Cs₆Br₅ in No. 12
functional: r2SCAN+rVV10
conduction-band effective mass: 1.50 m0

La7TcCl12 in R-3
functional: r2SCAN+rVV10
conduction-band effective mass: 2.50 m0